Calculated properties

Fr2ThI6 [P-3m1], (10-10) surface, 21.8 Å film by HSE06 hybrid DFT -> VBM depth below vacuum 6.24 eV
KIrS2 (11-20) [R3m], d_slab = 5.5 Å by r²SCAN+SOC -> VBM depth below vacuum 3.51 eV
GaTaO4 (110) [I41md], d_slab = 11.6 Å by DFT-LDA -> VBM depth below vacuum 8.30 eV
CsAgS3 (110) [C2/c], d_slab = 10.3 Å by SCAN+rVV10 (remark: doubtful: a label or description may not fit the structure that was computed) -> VBM depth below vacuum 5.03 eV
Ge2Sb4STe7 [Pm], 2D sheet, layer number N = 1 by r²SCAN+rVV10 (remark: doubtful) -> VBM depth below vacuum 5.65 eV
SrPtPoO6 (11-20) [P312], d_slab = 8.1 Å by DFT (PBEsol) (remark: doubtful: the cell isn't fully relaxed) -> VBM depth below vacuum 5.77 eV
TaNO (001) [C2/m], d_slab = 12.8 Å by DFT (PBEsol) -> VBM depth below vacuum 6.10 eV
Ba2MgAs2 [Cmc21], (100) surface, 9.1 Å film by HSE12s -> VBM depth below vacuum 3.49 eV
HfSHBr [R3m], 2D sheet, layer number N = 1 by DFT-LDA (remark: doubtful) -> VBM depth below vacuum 6.77 eV
BaAs3 (100) [P21/c], d_slab = 12.9 Å by HSE06 hybrid DFT -> VBM depth below vacuum 3.96 eV
anatase TiO2 [I41/amd], (110) surface, 5.3 Å film by r2SCAN meta-GGA -> VBM depth below vacuum 7.55 eV; vs experimental value: TiO2 (anatase, I41/amd): ionisation energy 7.3 eV (valence band maximum relative to vacuum)
RbNbCl6 [R-3], (11-20) surface, 9.4 Å film by HSE06 hybrid DFT -> VBM depth below vacuum 8.43 eV
MgZn2S2Te (100) [Imm2], d_slab = 4.0 Å by r2SCAN meta-GGA -> VBM depth below vacuum 5.59 eV
InGa4As2Sb3 [I-4m2], (100) surface, 8.5 Å film by TM -> VBM depth below vacuum 4.52 eV
Cu2HgGeSSe3 [Cm], (010) surface, 12.1 Å film by r2SCAN meta-GGA -> VBM depth below vacuum 5.50 eV
Ga5NP4 (100) [Imm2], d_slab = 3.7 Å by HSE06@PBE -> VBM depth below vacuum 6.36 eV
Sc2MoO6 (001) [P42/mnm], d_slab = 4.6 Å by HSE06 hybrid DFT -> VBM depth below vacuum 5.25 eV
Sr2OTe (010) [Cmcm], d_slab = 14.6 Å by HISS -> VBM depth below vacuum 2.91 eV
NiBiO4 [I41md], (110) surface, 4.7 Å film by HISS (remark: doubtful: this k-mesh is coarse for a metal) -> VBM depth below vacuum 8.81 eV
Pb3SnS2Se2 (110) [P4/mmm], d_slab = 6.0 Å by DFT-LDA -> VBM depth below vacuum 4.62 eV
MgTi3O6 (11-20) [R-3], d_slab = 10.3 Å by DFT-LDA -> VBM depth below vacuum 4.51 eV
MnAs2F12 [P-1], sheet, 1 layer by r2SCAN meta-GGA -> VBM depth below vacuum 8.58 eV
GaAl2P2Sb [Cm], (010) surface, 4.0 Å film by r²SCAN+SOC -> VBM depth below vacuum 5.80 eV
Ba2CaSeO6 (110) [Fm-3m], d_slab = 8.7 Å by HISS+SOC -> VBM depth below vacuum 6.61 eV
Pb4SnS3Se2 (100) [Imm2], d_slab = 8.4 Å by HSE06 hybrid DFT -> VBM depth below vacuum 4.91 eV
CrAsTe (001) [P213], d_slab = 12.5 Å by HISS -> VBM depth below vacuum 5.51 eV
CaV3O8 (110) [C2/m], d_slab = 14.0 Å by r²SCAN+rVV10 -> VBM depth below vacuum 5.30 eV
CsNa2Bi (110) [Fm-3m], d_slab = 5.7 Å by TM -> VBM depth below vacuum 2.08 eV
Y2Se3 [R-3c], (10-11) surface, 8.8 Å film by r²SCAN+rVV10 -> VBM depth below vacuum 6.71 eV
ScIn2N3 [Immm], (010) surface, 7.0 Å film by HSEsol -> VBM depth below vacuum 4.60 eV
Cs2SeCl6 [Fm-3m], (110) surface, 7.3 Å film by optB88-vdW -> VBM depth below vacuum 6.65 eV
Cd5S2Se3 (100) [C2], d_slab = 9.5 Å by DFT-LDA -> VBM depth below vacuum 5.70 eV